Simulation summary

AuSrBaAs (space group F-43m) by PBEsol (remark: doubtful) -> static dielectric constant ε_0 37.6
PbClI (space group Pnma) by optB88-vdW -> calculated bandgap 2.84 eV
Cd2Zn3S2Se3 (space group R3m) by PBEsol -> directionally averaged hole effective mass (harmonic mean) 0.295 m_0, G_VRH 23.04 GPa, Hill-averaged Young's modulus 61.54 GPa, C11 96.53 GPa, C12 44.69 GPa
hR24-WB3 (space group R-3m) by PBEsol -> volume per atom 9.1 Å3/atom